r2SCAN run on orthorhombic Ta3V2Mo (Cmmm) finished: net spin moment = 0.0 Bohr magnetons per atom
r2SCAN+U run on Sr2MoO4 (Pbca) finished: net spin moment = 0.0 Bohr magnetons per atom
r2SCAN run on tetragonal MnNiIrGa (I-4m2) finished: net spin moment = 0.0 Bohr magnetons per atom
r2SCAN+U run on trigonal CoBPO4(OH)2 (P3121) finished: net spin moment = 0.3 Bohr magnetons per atom
r2SCAN run on cubic MgTiNiIr (F-43m) finished: net spin moment = 0.1 Bohr magnetons per atom
r2SCAN+rVV10 run on tetragonal Ni5SiSe2 (I4/mmm) finished: net spin moment = 0.0 Bohr magnetons per atom
r2SCAN run on SrMgAl (Imm2) finished: net spin moment = 0.1 Bohr magnetons per atom
r2SCAN+U run on tetragonal InCrAsO6 (P42nm) finished: net spin moment = 0.2 Bohr magnetons per atom
r2SCAN run on tetragonal Ag2AlSnS4 (I-4) finished: net spin moment = 0.1 Bohr magnetons per atom
r2SCAN+U run on orthorhombic MgMn2(PO4)2 (Amm2) finished: net spin moment = 0.0 Bohr magnetons per atom
r2SCAN+U+rVV10 run on trigonal RbMnPuBr6 (P-31c) finished: net spin moment = 0.0 Bohr magnetons per atom
r2SCAN run on tetragonal Sc2Co5GeB2 (P4/mbm) finished: net spin moment = 0.1 Bohr magnetons per atom
r2SCAN run on ScNi2B4 (Immm) finished: net spin moment = 0.0 Bohr magnetons per atom
r2SCAN run on trigonal BaEuAg2P2 (P-3m1) finished: net spin moment = 1.2 Bohr magnetons per atom
r2SCAN run on monoclinic Y2CuP2O (C2/m) finished: net spin moment = 0.0 Bohr magnetons per atom
r2SCAN run on tetragonal Mn2NiRhN (P4/mmm) finished: net spin moment = 0.0 Bohr magnetons per atom
r2SCAN+rVV10 run on monoclinic NaCeAgSe3 (P21/m) finished: net spin moment = 0.0 Bohr magnetons per atom
r2SCAN+U+rVV10 run on VO(SO4)·3H2O (P21/c) finished: net spin moment = 0.1 Bohr magnetons per atom
r2SCAN+U+rVV10 run on cubic Cs2TlWCl6 (Fm-3m) finished: net spin moment = 0.0 Bohr magnetons per atom
r2SCAN+rVV10 run on monoclinic Na3Ce2ScSe6 (C2/m) finished: net spin moment = 0.0 Bohr magnetons per atom
r2SCAN+rVV10 run on orthorhombic Rb2LiPuBr5 (Cmc21) finished: net spin moment = 0.7 Bohr magnetons per atom
r2SCAN+U run on RaSr3Mn4O12 (P-6m2) finished: net spin moment = 0.0 Bohr magnetons per atom
r2SCAN run on rhombohedral Ba2SrReO6 (R-3) finished: net spin moment = 0.1 Bohr magnetons per atom
r2SCAN run on monoclinic Na3InCr2S6 (C2/m) finished: net spin moment = 0.5 Bohr magnetons per atom
r2SCAN run on tetragonal GdOsIrSi2 (I-4m2) finished: net spin moment = 0.0 Bohr magnetons per atom
r2SCAN run on orthorhombic CuCrHfSe4 (Imma) finished: net spin moment = 0.0 Bohr magnetons per atom
r2SCAN run on tetragonal Nb4FeNi (P4/mcc) finished: net spin moment = 0.2 Bohr magnetons per atom
r2SCAN run on tetragonal MoFeIr6 (P4/mmm) finished: net spin moment = 0.0 Bohr magnetons per atom
r2SCAN+U run on BaCuHg2F8 (P-1) finished: net spin moment = 0.0 Bohr magnetons per atom
r2SCAN+U run on monoclinic Mg4W2O9 (C2/c) finished: net spin moment = 0.1 Bohr magnetons per atom
r2SCAN run on monoclinic La8CoRh2Pt (P2/m) finished: net spin moment = 0.0 Bohr magnetons per atom
r2SCAN run on tetragonal La2YMg (P4/mmm) finished: net spin moment = 0.0 Bohr magnetons per atom